Calculated properties

At the r2SCAN+rVV10 level, the (110) surface of ReGaSi (P4/nmm) (4.5 Å film) shows a work function of 4.51 eV.
According to HSE, O_N in SrCa2ZnN (#47) (site fraction 1/6) has a ΔE_sub of -4.08 eV.